Computed values

formula & case & functional & remark & initial-state O 1s binding-energy shift (relative to its element's mean in the defect-free film) [eV] & initial-state O 1s binding-energy shift (relative to the same atom without the defect) [eV] \\
\hline
low-density amorphous InGaZnO$_{4}$ (5.53 g/cm³) & O atom (neighbours Ga at 1.86 Å (which has 4 O), Ga at 1.89 Å (3 O), Zn at 2.11 Å (3 O), Zn at 2.11 Å (4 O); 3.13 Å from the defect) at an O vacancy holding one H (charge -1; as H on metal; the missing O was bonded to 3 In and 1 Ga; nearest metals Ga at 1.9 Å, In at 2.6 Å, In at 2.7 Å, In at 3.1 Å and Ga at 3.2 Å) & DFT-r2SCAN & not checked against measurements; a learned potential made the glass; metals trap two of the electrons, and in HSE06 such forms are almost never as stable as charge +1; includes a lasting rearrangement of the glass; without the cell's charged background, about 0.2 eV higher per unit of positive charge; with the core hole its sign may differ & 0.58 & 0.42 \\